First-principles data

Compound & System & Method & Remark & Result \\
\hline
Si_Hf near the a-HfO$_2$/a-In$_3$GaZn$_2$O$_8$ interface & distance to interface 1 = 0.2 Å, in a-In$_3$GaZn$_2$O$_8$, O coordination number 6 & HISS & one site in one model; a metastable level in HSE06; the glass itself may hold the carrier; includes a wider rearrangement of the stack; the same calculation in HSE06 missed its lab check & transition level above valence band of amorphous In3GaZn2O8 (+1/0) 0.95 eV \\
Mg substituting for In, with H added, near the a-Al$_2$O$_3$/a-In$_3$GaZn$_2$O$_8$ interface & 2.4 Å deep in a-In$_3$GaZn$_2$O$_8$, measured from interface 1 & HISS & one site in one model; a metastable level in HSE06; the glass itself may hold the carrier; involves a charge at which the stack's own anions bond to each other; the same calculation in HSE06 missed its lab check & transition level above valence band of amorphous In3GaZn2O8 (+2/+1) 2.37 eV \\